Within r²SCAN+rVV10, CH7N3O4S (space group P21/c) is found to have a hole eff. mass (a direction) of 7.0 m_e and a hole effective mass along b of 26 m_e.
Sn6Te5S (space group C2/m) was studied in r²SCAN+rVV10, where its bulk modulus K equals 48 GPa.